| crystal | space group | system | theory | remark | top zone-centre optical mode [1/cm] |
|---|---|---|---|---|---|
| trigonal Ba3SrNb2O9 | P-3m1 | (10-10) biaxial strain, ε = -1.5% | HSE06 | without LO-TO splitting | 859 |
| tetragonal NaCaAsO4 | I-4 | - | r2SCAN | without LO-TO splitting | 832 |
| tetragonal BaCuAlSi2 | I-4m2 | - | PBEsol | without LO-TO splitting | 358 |
| trigonal Ga3AlAs2Sb2 | P3m1 | (11-20) biaxial strain, ε = -2% | PET-MAD-S 1.6 (machine-learned potential) | without LO-TO splitting | 381 |
| orthorhombic MgHgCdS3 | Imm2 | in the unit cell of MgHgZnS3 | PBEsol | without LO-TO splitting | 401 |
| C3S2 | Cmce | at 1 GPa | HSE06+D3 | without LO-TO splitting | 2236 |
| tetragonal Hf2Ge | I4/mcm | - | PET-MAD-S 1.6 (machine-learned potential) | without LO-TO splitting | 234 |
| MnFe2Co3 | P4/mmm | +1.2% biaxial strain in the (110) plane | MEAM (force field) | without LO-TO splitting | 280 |
| LiMgPtAs | F-43m | - | rev-vdW-DF2 | without LO-TO splitting | 333 |
| 1:2 ordered perovskite barium calcium tantalate | - | sheared by +4.5% between the [1-100] and [11-20] axes | r2SCAN | without LO-TO splitting | 832 |
| Hf3TiRh2 | P4mm | -0.75% biaxial strain in the (001) plane | r2SCAN | without LO-TO splitting | 268 |
| K2TlInCl8 | I-4 | at 2 GPa | r2SCAN | without LO-TO splitting | 326 |
| trigonal BaHfV2O8 | P-3m1 | (10-10) biaxial strain, ε = +2% | r2SCAN | without LO-TO splitting | 983 |
| tetragonal Ga7As6P | I-4m2 | - | PBEsol | without LO-TO splitting | 350 |
| rhombohedral Cd4S2SeTe | R3m | -0.75% [1-100] uniaxial strain | Stillinger-Weber (force field) | without LO-TO splitting | 363 |
| orthorhombic CaLaRhCu | Amm2 | - | PBEsol | without LO-TO splitting | 189 |
| tetragonal NbCo3Al2 | P4/mmm | - | SevenNet-0 (machine-learned potential) | without LO-TO splitting | 346 |
| monoclinic Rb2NaInBr4 | P2/m | - | PBEsol | without LO-TO splitting | 125 |
| MnCo | Pmma | +1% biaxial strain in the (001) plane | optB88-vdW | without LO-TO splitting | 284 |
| tetragonal Bi2OS2 | P4/nmm | sheared by +2.25% between the [001] and [100] axes | PET-OMat-S+D3(BJ) (machine-learned potential) | without LO-TO splitting | 470 |
| Ti2CuPd5 | I4/mmm | - | r2SCAN | without LO-TO splitting | 247 |
| RbHBrI | Pm | on the lattice of CsHBrI | PBEsol | without LO-TO splitting | 942 |
| Fe3PdO | Pm-3m | - | PBEsol | without LO-TO splitting | 592 |
| HfSn2Te6 | P-3m1 | - | rVV10 | without LO-TO splitting | 159 |
| tetragonal Ni5Cu | P4/mmm | in the unit cell of Ni5Ag | PET-OMat-S (machine-learned potential) | without LO-TO splitting | 240 |
| Na2MgSbH | P4/mmm | - | PET-MAD-S 1.6 (machine-learned potential) | without LO-TO splitting | 903 |
| monoclinic La2AgF8 | C2/m | - | r2SCAN | without LO-TO splitting | 451 |
| AlSiTe3 | C2/m | +1.5% biaxial strain in the (001) plane, other dimensions held | r²SCAN+rVV10 | without LO-TO splitting | 500 |
| tetragonal CuPN2 | I-42d | - | r2SCAN | without LO-TO splitting | 1016 |
| hexagonal Ti3Ga | P63/mmc | in the unit cell of Ti3Sn | HSE06 | without LO-TO splitting | 272 |
| tetragonal ordered Mg0.8Zn0.2Se | I4/m | - | WC | without LO-TO splitting | 241 |
| rhombohedral AcRhH6 | R-3m | - | PET-OMat-S+D3(BJ) (machine-learned potential) | without LO-TO splitting | 1940 |